Calculations on Al substituting for C in CSiO4 (space group P21) (1 in 4) with PBEsol yield a cell spin magnetic moment of 1 Bohr magnetons and a maximum atom-resolved spin moment of 0.150 Bohr magnetons.
Calculations on vanadium replacing Cd in chalcopyrite CdGeP2 (space group I-42d) (with 25% vanadium) with PBEsol+SOC yield a cell spin magnetic moment of 2.999 Bohr magnetons, a maximum atom-resolved spin moment of 2.196 Bohr magnetons and a maximum on-site orbital magnetic moment (absolute value) of 0.046 Bohr magnetons.